formula & symmetry & method & remark & energy of mixing from Mg2YSi2 and Zn2YSi2 in the P4/mmm structure [meV/atom] \\
\hline
Mg$_3$ZnY$_2$Si$_4$ (magnesium zinc yttrium silicide) & Fmmm & HSE & doubtful: the cell and its end members may not have kept one structure & 1.500 \\